DFT results

Within RPBE + defect scattering theory, C_i in TiSi2 (space group Fddd) (cell axes in order of increasing length a, b, c) (remark: not checked against measurements) is found to have a Tr(Δρ_0)/(3c) (c → 0) of 14.7 μΩ cm per at.%. V_Lu in LuSi (space group Cmcm) was studied in PBEsol + defect scattering theory (remark: not checked against measurements), where its Tr(Δρ_0)/(3c) (c → 0) equals 41.9 μΩ cm per at.%.